{"compound": "WIrO4", "space_group": "Cmmm", "system": "(100) surface, 13.1 Å film", "method": "DFT-PBEsol", "work function [eV]": 5.7}
{"compound": "Ag₃Ti", "space_group": "Imm2", "method": "PET-MAD-S 1.6 (machine-learned potential)", "formation energy [eV/atom]": 0.1}
{"compound": "Pt", "space_group": "Fm3̄m", "system": "substitutional Mn impurity (MnPt), substitution level 1/27", "method": "DFT-PBEsol", "remark": "doubtful", "density of states within about 0.4 eV of the Fermi level [states/eV per atom]": 1.371, "spin polarisation near the Fermi level [%]": 4.84}
{"compound": "Y3InP3N", "space_group": "P4/mmm", "method": "SCAN", "remark": "doubtful: it includes the strain energy of another functional's geometry", "energy of mixing from Y3InN4 and Y3InP4 in the Pm-3m structure [meV/atom]": 235.6}
{"compound": "Cd₅SSe₄", "space_group": "Imm2", "method": "Stillinger-Weber (force field)", "bulk modulus [GPa]": 55}
{"compound": "PdPtSe₂Te₂", "space_group": "Pm", "system": "neutral antisite Te on the Pd sublattice (TePd), 24-atom host supercell", "method": "DFT (LDA)", "density of states within about 0.4 eV of the Fermi level [states/eV per atom]": 0.405}
{"compound": "AlInO₃ (112̄0) surface", "space_group": "R3c", "system": "film 7.7 angstroms in thickness", "method": "PBE+D3", "ionization energy [eV]": 6.6}
{"compound": "AlAs₄GaIn₂", "space_group": "Pmm2", "method": "DFT-PBEsol", "formation energy [eV/atom]": -0.3}
{"compound": "Al5P2As3", "space_group": "I-4m2", "system": "Sn substituting for Al (next to 4 As), 1 in 15", "method": "DFT-r2SCAN", "calculated widest gap near the Fermi level [eV]": 1.785, "calculated gap between filled and empty levels [eV]": 0.000}
{"compound": "CoCuSi2", "space_group": "Pmc21", "method": "SevenNet-0 (machine-learned potential)", "remark": "doubtful: it relaxed to a cell whose proportions differ from the given one's by over 8%", "bulk modulus [GPa]": 146}
{"compound": "Br₂Cl₄Cs₂Ti (110) surface", "space_group": "Imm2", "system": "film 12.0 angstroms in thickness", "method": "DFT-PBEsol", "mean distance to the nearest neighbour [Å]": 2.649, "distance between the film's outermost nuclei [Å]": 9.017, "shortest distance between two atoms [Å]": 2.313}
{"compound": "AuCuSn2", "space_group": "P-3m1", "system": "(10-10) surface, 11.0 Å film", "method": "PET-OMat-S (machine-learned potential)", "surface energy [J/m2]": 0.6}
{"compound": "Mg2Zn3Te5", "space_group": "Cm", "system": "Bi substituting for Zn (site 3 of 3), 1 in 9", "method": "DFT-PBE", "remark": "doubtful: it includes the strain energy of another functional's geometry", "substitution energy [eV]": 2.0}
{"compound": "Bi₂SSb₂Te₅", "space_group": "Pm", "method": "MACE-MPA-0+D3(BJ) (machine-learned potential)", "shear modulus (Hill average) [GPa]": 15.77, "Young's modulus (Hill average) [GPa]": 40.79, "Poisson's ratio (Hill average)": 0.293}
{"compound": "Li2AgCd", "space_group": "F-43m", "system": "(100) surface, 11.4 Å film", "method": "PBE+D3", "work function [eV]": 3.7}
{"compound": "PtCu2", "space_group": "P21/m", "method": "DFT-r2SCAN", "shortest distance between two atoms [Å]": 2.553}